DFT results

Calculations on Ag substituting for Zn (12-fold site) in BaZn6Si2 (P4/mmm) (1 in 24) with MACE-MPA-0 (machine-learned potential) (remark: doubtful: it relaxed to a cell whose proportions differ from the given one's by over 8%) yield a substitutional energy of -0.28 eV.
Calculations on an As_N center (site 5 of 6) in BaN6 (P21/m, monoclinic) (1 of 48 replaced) with r2SCAN (remark: doubtful: two programs disagree under PBEsol) yield a substitutional energy of 3.04 eV.